{"formula": "reaction Ru(acac)3* → Ru(CH3C(O)CHC(CH2)O)(acac)2* + H* on Ru(0001) precovered with 5.0 H per nm²", "case": "1.59 nm² cell, acac: acetylacetonate", "xc": "harmonic transition-state theory on RPBE//rev-vdW-DF2", "remark": "the search may have missed a lower arrangement of the layer; any barrier to entering the layer is left out; may be too fast, as any rise to the separated fragments isn't counted", "decadic logarithm of the reactive sticking coefficient at 300 °C in the absence of blocking by the layer": -23.4}